Calculated properties

Compound, Symmetry, Theory, Remark, Result, experimental value
As₄Te₂S, "R-3m, no. 166", PET-OMat-S+D3(BJ) (machine-learned potential), doubtful: it relaxed to a cell whose proportions differ from the given one's by over 8%, atomic volume 23.2 Å^3/atom, -
Bi₂Te₃ (dibismuth tritelluride), "P2₁/m, no. 11", optB88-vdW, -, calculated lowest direct band-gap energy E_dir 0.864 eV, Bi2Te3 (R-3m): smallest direct gap 0.18 eV